## a-Al2O3 (7.2 OH/nm²), reaction Hf(OiPr)4 → Hf(OiPr)3* + OiPr* (Hf(OiPr)4 = tetraisopropoxohafnium), simulation cell cross-section 2.22 nm²
ωB97M-V//r2SCAN+rVV10 results
remark: not checked against measurements; one patch of a glass that a learned potential made; other bonds change too; the slab has a lower form
reaction energy from the separated reactants to the adsorbed products: -3.20 eV

## hydrogenated amorphous silicon (a-Si:H) containing 10% hydrogen (H12Si108 supercell), reaction Si-H + HF → Si-F + H2 of one molecule with one Si-H bond, cleaving one typical 1.5 Å bond, attacked Si center with r_Si–H = 1.50 Å and r_Si–Si = 2.35/2.36/2.36 Å, leaving H coordinated by 1 Si
rev-vdW-DF2 on r2SCAN+rVV10 geometries results
remark: the same calculation in r2SCAN+rVV10 missed its lab check on reaction energies; a learned potential made the glass; some cells of the glass have a lower form
E(reacted glass) + E(gas-phase by-product) − E(pristine glass) − E(gas-phase reactant): -0.91 eV

## surface step BH2OC(CH3)(CHC(CH3)(O))* → BHOC(CH3)(CHC(CH3)(O))* + H* on the Mo(321) surface
rev-vdW-DF2 results
remark: not checked against measurements
ΔE_rxn (species adsorbed separately): -0.59 eV

## hydrogen-covered silicon (110) surface, reaction H* + H* → H2(g) (recombinative desorption) at two top atoms that surface each other across a trough (Ge-H and Ge-H), periodic surface cell, 1.25 nm²
HSE06-D3(BJ)//r2SCAN+rVV10 results
remark: not checked against measurements
reaction energy to the separated products: 1.80 eV
reaction energy with products still adsorbed: 1.76 eV
ΔE_des of the gaseous product: 0.05 eV

## amorphous silicon oxycarbide with 9% C and no H (modelled as Si42C10O64), reaction Si-O + H2O → Si-OH + H-O of one molecule with one Si-O bond, at one 1.68 Å bond picked for a low transition state and for a low product, with the attacked Si bonded to 3 O and 1 C, and the leaving O to 2 Si at an angle of 125° to the bond
r2SCAN+rVV10 results
remark: this method missed its lab check on reaction energies; the glass is a bond-switching model
energy change on reaction, starting from the free gas and the gas-free glass (negative when favoured): -1.61 eV

## clean (100) surface of TiN, reaction Mo(MeCp)(CO)2(NO) → Mo(MeCp)(CO)(NO)* + CO* (Mo(MeCp)(CO)2(NO) = dicarbonyl(methylcyclopentadienyl)(nitrosyl)molybdenum), simulation cell cross-section 1.16 nm²
optB88-vdW//r2SCAN+rVV10 results
remark: not checked against measurements
reaction energy from the separated reactants to the adsorbed products: -1.82 eV

## bare Ru(0001), reaction HBpin → C6H12BO2* + H* (by C-H scission; HBpin = pinacolborane), 1.01 nm² cell
optB88-vdW//r2SCAN+rVV10 results
remark: not checked against measurements; other bonds change too
energy of the adsorbed products relative to the separated reactants, with surface annealing: -1.70 eV

## RuH(PF3)* → Ru(PF3)* + H* on the Al-terminated RuAl(100) surface
r2SCAN+rVV10//rev-vdW-DF2 results
remark: this method puts whole depositions too far uphill
ΔE_rxn (species adsorbed separately): 0.74 eV

## reaction B2* → 2 B* on Si-terminated MnP-type RhSi(011) (axes b < a < c)
rev-vdW-DF2 results
remark: not checked against measurements
ΔE_rxn (species adsorbed separately): 0.86 eV

## Langmuir–Hinshelwood step acac(a) + CH3CH2OH(a) → Hacac(a) + CH3CH2O(a) over Ni(111), Hacac: acetylacetone (enol), acac: acetylacetonate
rev-vdW-DF2 results
remark: not checked against measurements
ΔE_rxn (species adsorbed separately): -0.17 eV

## elementary step CHC* → C2* + H* on the Ni-terminated (100) surface of δ-Ni2Si (axes b < a < c)
r2SCAN+rVV10//rev-vdW-DF2 results
remark: not checked against measurements
ΔE_rxn (species adsorbed separately): 0.30 eV

## AlH3Cl(a) + WOCl3(a) → WHOCl3(a) + AlH2Cl(a) on a W(110) surface
rev-vdW-DF2 results
remark: this method puts whole depositions too far uphill
ΔE_rxn (species adsorbed separately): 0.50 eV